First-principles data

LDA run on BaSb [P-6m2] finished: volume = 40.4 Å^3/atom
PET-OMAD-S+D3(BJ) (machine-learned potential) run on MgV2O2F8 [C2/m], +2% biaxial strain in the (001) plane finished: volume = 14.2 Å^3/atom
PET-MAD-S 1.6 (machine-learned potential) run on Cd2MgTe3 [C2] finished: volume = 30.9 Å^3/atom
PET-OMat-S (machine-learned potential) run on TaRh [P4/nmm] finished: volume = 16.3 Å^3/atom
PBEsol run on Rb2GeClBr5 [I4mm] finished: volume = 30.8 Å^3/atom
PBEsol run on Mg3AuRh4 [I4_1/amd], under an applied pressure of 10 GPa finished: volume = 13.9 Å^3/atom
rev-vdW-DF2 run on Zr3S3Se2Te [P3m1] finished: volume = 24.5 Å^3/atom
MS-B86bl run on HfPd2In [P4/mmm], -0.8% biaxial strain in the (001) plane finished: volume = 17.9 Å^3/atom